Ge4Si5C3 [P3m1], neutral Si vacancy (site 2 of 5), 48-atom cell | GFN1-xTB (tight binding) | density of states within about 0.4 eV of the Fermi level 0.232 states/eV per atom
AlC2PV4 [P-6m2, #187], N_C center, substitution level 1/8 | PBEsol | density of states within about 0.4 eV of the Fermi level 0.536 states/eV per atom
D022 VAl3 [I4/mmm], W substituting for Al (site 2 of 2), 6.67% W | r²SCAN | density of states within about 0.4 eV of the Fermi level 0.442 states/eV per atom
Ni2PtSc3 [P4/mmm, #123], Zr_Sc center (8-fold site), substitution level 1/12 | HSE06 | density of states within about 0.4 eV of the Fermi level 0.512 states/eV per atom
Ba2IrPt3Ge4 [P-4m2], Cs substituting for Ba, 1 in 8 | PBEsol | density of states within about 0.4 eV of the Fermi level 0.570 states/eV per atom
AlInScY [P4mm, #99] | PBEsol | density of states within about 0.4 eV of the Fermi level 0.603 states/eV per atom
Ba2Ga3In5 [C222, #21], Zn_In center (site 2 of 4), substitution level 1/15 | HSE06 | density of states within about 0.4 eV of the Fermi level 0.242 states/eV per atom
Mg5ZnGa6 [Immm] | GAM | density of states within about 0.4 eV of the Fermi level 0.361 states/eV per atom
BaMg6Zn4 [P-6m2, #187], In_Zn center (8-fold site), substitution level 1/12 | HSE06 | density of states within about 0.4 eV of the Fermi level 0.340 states/eV per atom
AuCo4Ti [F-43m, #216], Nb_Ti center, substitution level 1/4 | optB86b-vdW (remark: doubtful) | density of states within about 0.4 eV of the Fermi level 1.324 states/eV per atom | spin polarisation near the Fermi level -59.48 % | net spin moment of the cell 17.89 μB | largest spin moment on one atom 1.339 μB
Ge3SiTi2 [C222, #21], Sn_Si center, substitution level 1/6 | HSE06 | density of states within about 0.4 eV of the Fermi level 0.293 states/eV per atom
Al3Co2Cu4Ti [Amm2, #38] | PBEsol | density of states within about 0.4 eV of the Fermi level 0.414 states/eV per atom | spin polarisation near the Fermi level 1.00 % | largest spin moment on one atom 0.500 μB | energy of mixing from Ti2CoCu2 and Al2CoCu2 in the I4/mmm structure -41.71 meV/atom
famatinite Cu3S4Sb [I-42m, #121], P_Sb center, substitution level 1/4 | r²SCAN | density of states within about 0.4 eV of the Fermi level 0.190 states/eV per atom
O6PtRa2Sc [Fm-3m, #225], S_O center, substitution level 1/24 | HSE06 (remark: doubtful: the cell isn't fully relaxed) | density of states within about 0.4 eV of the Fermi level 0.370 states/eV per atom
AlCNbZr [P63mc, #186], Ge_Al center, substitution level 1/8 | PBEsol | density of states within about 0.4 eV of the Fermi level 0.351 states/eV per atom
BaCaMg [C2/m, #12], Pb_Mg center, substitution level 1/12 | r²SCAN (remark: doubtful: the average over energy may be far from the value at the Fermi level itself, and can even change the other way) | density of states within about 0.4 eV of the Fermi level 1.124 states/eV per atom